β-ZrF4(100) plus one ZrF4 formula unit, reaction Zr* + 4 F* + Hhfac(g) → ZrF3(hfac)(g) + HF(g) at the added Zr atom (originally bonded to 6 F), 1.54 nm² cell by HSE06-D3(BJ)//r2SCAN+rVV10 (remark: r2SCAN+rVV10 missed its lab check on which materials etch) -> overall reaction energy, normalised to the number of atoms removed 1.56 eV
α-AlF3(11-20), reaction Al* + 3 F* + 2 SiH4(g) → Al vacancy + AlH2F(g) + 2 SiH3F(g) at a top Al atom (originally bonded to 5 F), 1.39 nm² cell by ωB97M-V//r2SCAN+rVV10 (remark: r2SCAN+rVV10 missed its lab check on which materials etch) -> overall reaction energy, normalised to the number of atoms removed 5.11 eV
F-terminated m-ZrO2(-111) (18.0 F nm⁻²), reaction Zr* + 4 F* + 4 SiBr4(g) → Zr vacancy + ZrBr4(g) + 4 SiFBr3(g) at a top Zr atom (originally bonded to already come out onto the surface, 6.4 Å from its site, and has 6 F), in a rebuilt form of the surface, 1.33 nm² cell by ωB97M-V//r2SCAN+rVV10 (remark: r2SCAN+rVV10 missed its lab check on which materials etch; the surface has many rebuilt forms, and lower ones may exist; the surface is metastable, as it has a lower form) -> overall reaction energy, normalised to the number of atoms removed 1.24 eV
(100) surface of HfF4 with one extra HfF4 unit, reaction Hf* + 4 F* + 2 PMe3(g) → HfF4(PMe3)2(g) at the added Hf atom (originally bonded to 6 F), 1.52 nm² cell by RPBE//r2SCAN+rVV10 (remark: not checked against measurements) -> overall reaction energy, normalised to the number of atoms removed -0.88 eV
bare (0001) surface of α-Al2O3, reaction Al* + 3 HCl(g) + 2 CO(g) → Al vacancy holding 3 H + AlCl3(CO)2(g) at a top Al atom (originally bonded to 3 O), 1.37 nm² cell by r2SCAN+rVV10 (remark: not checked against measurements; the last uptake includes an O atom's return to its site) -> overall reaction energy, normalised to the number of atoms removed -2.35 eV
surface-chlorinated monoclinic HfO2(-111) (Cl coverage: 9.2 atoms/nm²), reaction Hf* + 4 Cl* + CH3OH(g) → Hf vacancy + HfCl3(OCH3)(g) + HCl(g) at a top Hf atom (originally bonded to 4 O and 3 Cl), 1.31 nm² cell by RPBE//r2SCAN+rVV10 (remark: r2SCAN+rVV10 missed its lab check on which materials etch; includes the strain of a crowded layer; may include a rearrangement of the surface) -> overall reaction energy, normalised to the number of atoms removed -2.37 eV
fluorinated β-Ga2O3 (010) surface with an F coverage of 11.6 nm⁻², reaction Ga* + 3 F* + 3 iPrOH(g) → Ga vacancy + Ga(OiPr)3(g) + 3 HF(g) at a top Ga atom (originally bonded to 3 F and 2 O), 1.37 nm² cell by RPBE//r2SCAN+rVV10 (remark: r2SCAN+rVV10 missed its lab check on which materials etch; the surface is metastable, as it has a lower form) -> overall reaction energy, normalised to the number of atoms removed 3.21 eV
LaF3(0001), reaction La* + 3 F* + 2 Zn(C2H5)2(g) → La vacancy + LaF(C2H5)2(g) + 2 ZnF(C2H5)(g) at a top La atom (originally bonded to 9 F), 1.33 nm² cell by ωB97M-V//r2SCAN+rVV10 (remark: r2SCAN+rVV10 missed its lab check on which materials etch) -> overall reaction energy, normalised to the number of atoms removed 9.55 eV
(01-12) surface of GaF3 with one extra GaF3 unit, reaction Ga* + 3 F* + 3 CH4(g) → Ga(CH3)3(g) + 3 HF(g) at the added Ga atom (originally bonded to 6 F), 2.01 nm² cell by r2SCAN+rVV10 (remark: this method missed its lab check on which materials etch) -> overall reaction energy, normalised to the number of atoms removed 6.03 eV
HfF4 (100) surface, reaction Hf* + 4 F* + CH3OH(g) → Hf vacancy + HfF3(OCH3)(g) + HF(g) at a top Hf atom (originally bonded to 6 F), 1.52 nm² cell by HSE06-D3(BJ)//r2SCAN+rVV10 (remark: r2SCAN+rVV10 missed its lab check on which materials etch) -> overall reaction energy, normalised to the number of atoms removed 3.54 eV
ZnCl2 bulk in Pna21, etch reaction ZnCl2(s) + en(g) → ZnCl2(en)(g) (en = ethylenediamine) by RPBE//r2SCAN+rVV10 (remark: only r2SCAN+rVV10 has a lab check's verdict) -> overall reaction energy, normalised to the number of atoms removed -0.65 eV
fluorinated wurtzite ZnO(10-10) with 11.9 F/nm², reaction Zn* + 2 F* + CH3SH(g) → Zn vacancy + ZnF(SCH3)(g) + HF(g) at a top Zn atom (originally bonded to 4 F and 1 O), 1.34 nm² cell by RPBE//r2SCAN+rVV10 (remark: r2SCAN+rVV10 missed its lab check on which materials etch; the surface is metastable, as it has a lower form) -> overall reaction energy, normalised to the number of atoms removed 1.14 eV
MgCl2 (10-14) surface, reaction Mg* + 2 Cl* + 2 CF3COOH(g) → Mg vacancy + Mg(CF3COO)2(g) + 2 HCl(g) at a top Mg atom (originally bonded to 5 Cl), 1.56 nm² cell by HSE06-D3(BJ)//r2SCAN+rVV10 (remark: r2SCAN+rVV10 missed its lab check on which materials etch) -> overall reaction energy, normalised to the number of atoms removed 3.05 eV
NiCl2 (10-14) surface, reaction Ni* + 2 Cl* + H2O(g) → Ni vacancy + NiCl(OH)(g) + HCl(g) at a top Ni atom (originally bonded to 5 Cl), 1.44 nm² cell by r2SCAN+rVV10 (remark: this method missed its lab check on which materials etch) -> overall reaction energy, normalised to the number of atoms removed 4.23 eV